Computed values

Crystal & Space group & Case & Method & Remark & Maximum spin magnetic moment on a single atom [μB] \\
\hline
monoclinic Ti2MnCdO6 & Pc & - & LDA & not the ground state & 4.650 \\
La3FeO6 & R3 & - & r2SCAN & - & 3.938 \\
cubic SnZrBa2O6 & Fm-3m & Nb_Sn, 1/4 substitution & r2SCAN & doubtful & 0.382 \\
trigonal AlGaN2 & P3m1 & C_N (site 5 of 6), doped with 5.56% carbon & RPBE & - & 0.161 \\
YS & - & film with its surfaces parallel to the (001) planes, t ≈ 11 Å, outermost Y atoms replaced with Gd & HSE06 & - & 6.922 \\
rhombohedral CrCl3 & - & Mn_Cr, 1/8 substitution & rVV10 & doubtful & 2.595 \\
tetragonal TiBrCl(100) surface & P4/nmm & film thickness 6.9 Å & LDA & - & 2.131 \\
3C-AlN & - & neutral Vac_Al, simulation box of 54 atoms & PBE & doubtful & 0.446 \\
HfTaTi2O8 & Cmm2 & - & HSE06 & - & 0.588 \\
trigonal Al4GaInN6 & P3m1 & neutral Vac_Al (site 3 of 4), simulation box of 36 atoms & LAK & - & 0.494 \\
InSb & P3m1 & neutral Sb vacancy, 36-atom cell & B3LYP & - & 0.041 \\
InAl2N3 & Cm & neutral Al vacancy (site 2 of 4), 36-atom cell & PBE & doubtful & 0.439 \\
tetragonal ZrO2 & - & neutral Vac_Zr, simulation box of 24 atoms & r²SCAN+rVV10 & - & 0.770 \\
M'-TaYO4 & P2/c & neutral Vac_Ta, simulation box of 24 atoms & WC & - & 0.830 \\
L12 Cu3Fe & - & - & LDA & not the ground state & 2.341 \\
orthorhombic TiCrLiO4 & Imma & - & PBE & - & 2.829 \\